Calculated properties

When the band of the bend of SiH bonded to two Cl and Ge (the higher in wavenumber of 2 such; one mode per cell) at the reacting site after the step SiH2Cl2(g) → SiHCl2* + H* (at the two atoms of one dimer (bare Ge and bare Ge)) on bare Ge(001)-2×1 (2.6 nm² supercell) is calculated with rev-vdW-DF2 (remark: the product may have lower forms), the harmonic vibrational frequency is 741 cm⁻¹.
We ran a mean-field microkinetic model on r2SCAN+rVV10//rev-vdW-DF2 (worse than guessing on published processes) on thermal ALD of Co on Co(0001) from CoCp2 and NH3 (doses: 10 Pa for 2 s then 100 Pa for 10 s, with 5 s purges) (remark: this model missed its lab check; the model has no sink for the precursor's carbon, so any that stays limits growth; saturation is unsure, as dense layers rebuild the surface; self-limited growth, with solid C favoured) and found that its net Co gain per ALD cycle at a substrate temperature of 400 °C is 0.53 atoms/nm².
When the gas-phase reaction MoCl5 + Si(OH)(NH2)3 → Mo(OSi(NH2)3)Cl4 + HCl (second reactant: a molecular model of a silanol on nitride; surface modeled: silicon nitride) is calculated with transition-state theory with Eckart tunneling on ωB97M-V//ωB97X-D3(BJ) (remark: not checked against measurements; another of the model's groups binds in the highest saddle, which may lie too low; overstated, as the saddle lies below the reactants), the log10(k∞/cm³ molecule⁻¹ s⁻¹) at 100 °C is -12.0, the log10(k∞/cm³ molecule⁻¹ s⁻¹) at 200 °C is -13.1, the log10(k∞/cm³ molecule⁻¹ s⁻¹) at 300 °C is -13.7 and the log10(k∞/cm³ molecule⁻¹ s⁻¹) at 400 °C is -14.2.
We ran HSE06 on substitutional Sn on an Ga site with added F near the amorphous HfO2/amorphous InGaZnO4 interface (1.1 Å from interface 1 on the amorphous InGaZnO4 side) (remark: one site in one model) and found that its net magnetic moment (spin only) in charge state +1 is 1 μB and its max. Hirshfeld spin per atom (O, q = +1) is 0.55 μB.
When the complex formed by nitrogen replacing oxygen and the sodium interstitial in quartz (SiO2) (space group P3221) (charge +1, spin 1/2, about C1 symmetry, nucleus: O with 2 Si at 1.59 to 1.62 Å, 2.74 Å from the atom with the most spin) is calculated with r2SCAN on HSE06 geometries, the ¹⁷O quadrupolar coupling constant CQ is -4.56 MHz and the spin density integrated over the atom's Voronoi cell is 0.015 electrons.
We ran r2SCAN on an O atom (bonded to 2 Ga and 1 Zn; 3.54 Å from the defect) at an O vacancy with one H 3.9 Å away (charge -1; as H on metal; the missing O was bonded to 3 Ga; the metals nearest to the vacant site are Ga at 1.3 Å, Ga at 1.5 Å, Zn at 1.8 Å, Zn at 3.2 Å and Zn at 3.3 Å) in amorphous Ga-Zn oxide (Ga:Zn = 1:1) (remark: not checked against measurements; a learned potential made the glass; metals trap two of the electrons; without the cell's charged background, about 0.2 eV higher per unit of positive charge; with the core hole its sign may differ) and found that its initial-state chemical shift of the O 1s binding energy from its mean in the defect-free film is -0.20 eV and its initial-state chemical shift of the O 1s XPS binding energy from the same atom's defect-free value is -0.12 eV.
When the reaction Rh(hfac)(CO)2* → Rh(CO)2* + hfac* on Rh(211) precovered with 1.1 hfac per nm² (1.78 nm² cell, hfac: hexafluoroacetylacetonate) is calculated with rev-vdW-DF2 (remark: this method missed its lab check on clean surfaces' barriers; DFT didn't follow the whole path), the energy barrier for the surface reaction from the adsorbed initial state is 1.60 eV and the Ea,app (from the gas-phase reactant) is -1.75 eV.
When Cr on Al's site in Al7BN8 (space group Cm) (an ordered alloy, on the 4b site with 4 N neighbours at a mean 1.90 Å) is calculated with DD-RSH-CAM (remark: this method missed its lab check on levels), the spectral width of the emission at T = 300 K (e⁻ capture, initial q = +1) is 0.85 eV.